Computed values

crystal, space group, case, theory, remark, isotropic hyperfine coupling constant of ¹⁷⁷Hf [MHz], dipolar ¹⁷⁷Hf hyperfine coupling constant T (A∥ = a_iso + 2T) [MHz]
monoclinic HfO2, P21/c, "Hg on Hf's site, charge -1, spin 1/2, about C1 symmetry, nucleus: Hf with 7 O at 2.01 to 2.32 Å, 4.65 Å from the atom with the most spin", DD-PBE0 on HSE06 geometries, the isotropic part lacks core polarization, 13.5, 2.52